Formula; Space group; Functional; Film k at 365 nm; Thin-film refractive index (n) at λ = 365 nm
Sc2In2Te3Se; R3m; r2SCAN, with independent particles; 2.36; 3.54
monoclinic Sc4NbV3Ir8Sb8; C2; r2SCAN with the gap of HSE06, with independent particles; 2.37; 3.96
Y2InN; Cmcm; r2SCAN, with independent particles; 2.16; 2.23
SrLa3Al6Th4Si6O10; R3m; r2SCAN, with independent particles; 1.97; 3.14
orthorhombic TbPdSn; Pnma; r2SCAN, with independent particles; 1.92; 2.61
monoclinic Ti3TaFe2NiIrAs4; P2; r2SCAN with the gap of HSE06, with independent particles; 3.04; 4.03
HgGe6SiSbAs; Imm2; r2SCAN, with independent particles; 2.27; 3.87
orthorhombic Ta2MoSi6; C222; r2SCAN, with independent particles; 2.56; 3.98
half-Heusler ScNiBi; -; r2SCAN with the gap of HSE06, with independent particles; 2.31; 3.31
tetragonal TaWSi4; P4/mmm; r2SCAN+rVV10, with independent particles; 2.39; 3.97
RhSiSe; Pbca; r2SCAN+rVV10 with the gap of HSE06, with independent particles; 1.81; 4.13
Dy4PbSb3; Pm-3m; r2SCAN, with independent particles; 1.90; 2.86
rhombohedral nickel(III) oxide; R-3; r2SCAN+U with the gap of HSE06, with independent particles; 1.67; 2.77
2H-molybdenum ditelluride; P63/mmc; r2SCAN with the gap of HSE06, with independent particles; 1.95; 3.68
tetragonal Ta3W4GeSi13; I4mm; r2SCAN+rVV10, with independent particles; 2.40; 4.00
cubic In8SbAs7; F-43m; r2SCAN+rVV10, with independent particles; 1.39; 3.42
monoclinic SrSbO3; P21/c; r2SCAN with the gap of HSE06, with independent particles; 1.27; 2.22
hexagonal MgV2B6; P6/mmm; r2SCAN, with independent particles; 2.08; 2.38
trigonal Ca9In3O2; P-3m1; r2SCAN, with independent particles; 1.73; 1.56
orthorhombic HgCdAs4; F222; r2SCAN+rVV10, with independent particles; 2.60; 3.12
tetragonal Li16Cu3Ag4AuSb8; P-4m2; r2SCAN+rVV10 with the gap of HSE06, with independent particles; 2.29; 4.05
Li5Ag4GeSb2; P3m1; r2SCAN, with independent particles; 2.60; 3.48
V2ReMn; P4/mmm; r2SCAN, with independent particles; 3.50; 3.82
InGaSb2; I-42d; r2SCAN with the gap of HSE06, with independent particles; 1.88; 3.86